First-principles data

When Fe2CoAl2B2 (Cmmm) is calculated with DFT (r2SCAN), the volume is 9.8 Å³ per atom. When bismuth indium tantalum oxide (Bi2InTaO7) (Imma, No. 74) is calculated with DFT (r2SCAN), the bulk modulus is 163 GPa. We ran DFT (r2SCAN) on CsAgO (I4/mmm) and found that its static permittivity is 7.0. When Zn2Sn2SbP3 (C2, No. 5) is calculated with hybrid DFT (HSE06), the calculated least direct gap is 1.05 eV. When Hf3Nb2Ga3 intermetallic (P63/mcm, No. 193) is calculated with DFT (r2SCAN), the energy of formation is -0.54 eV per atom. When cadmium zinc telluride (CdZn4Te5) (P3m1, No. 156) is calculated with hybrid DFT (HSE06), the lattice thermal conductivity along a at 300 K by the Boltzmann equation in HSE06 is 7.67 W/(m K), the lattice thermal conductivity along b at 300 K by the Boltzmann equation in HSE06 is 7.67 W/(m K), the lattice thermal conductivity along c at 300 K by the Boltzmann equation in HSE06 is 4.66 W/(m K), the free path beyond which half of the heat is carried at 300 K by the Boltzmann equation in HSE06 is 153.7 nm, the mean lattice thermal conductivity with one isotope of each element at 300 K by the Boltzmann equation in HSE06 is 6.87 W/(m K) and the share of the heat-carrying phonons' scattering that is by four-phonon collisions at 300 K by the Boltzmann equation in HSE06 is 18.0 %. When Mo2Si4O7(PO4)4 (P-1, No. 2) is calculated with r2SCAN+U, the energy of formation is -2.59 eV per atom. We ran hybrid DFT (HSE06) on strontium calcium oxide (SrCa3O4) (Cmmm, No. 65) and found that its calculated least direct gap is 5.09 eV and its calculated band gap with spin-orbit coupling is 5.04 eV. We ran r2SCAN+rVV10 on the (118) facet of nickel indium arsenide (Ni7InAs2) (I4/mmm, No. 139) (no spin) and found that its work function is 4.90 eV. When the (11-1) facet of cadmium tetraphosphide (CdP4) (P21/c, No. 14) is calculated with DFT (r2SCAN), the surface energy is 0.64 J/m². We ran hybrid DFT (HSE06) on calcium magnesium telluride (Ca3MgTe4) (Cmmm, No. 65) and found that its calculated least direct gap is 2.42 eV. When Ga2SiO5 (I41/amd) is calculated with Boltzmann equation in r2SCAN, the share of the lattice thermal conductivity that is tunnelling between modes at 300 K by the Boltzmann equation in r2SCAN is 5.59 %, the ratio of the best direction's lattice thermal conductivity to the worst's at 300 K by the Boltzmann equation in r2SCAN is 2.27, the lattice thermal conductivity in its worst direction at 300 K by the Boltzmann equation in r2SCAN is 5.91 W/(m K), the mean width of the phonons, as a share of their frequency, at 300 K by the Boltzmann equation in r2SCAN is 2.03 % and the mean lattice thermal conductivity in r2SCAN at 300 K is 10.92 W/(m K).